DFT results

Crystal & Symmetry & System & Theory & Atomic volume [A^3/atom] \\
\hline
ZrNb$_{2}$ & Fmmm & - & PET-OMat-S (machine-learned potential) & 19.9 \\
PtPdNi$_{2}$Si$_{2}$ & P4mm & -1.6% [001] uniaxial strain & MACE-MPA-0 (machine-learned potential) & 12.8 \\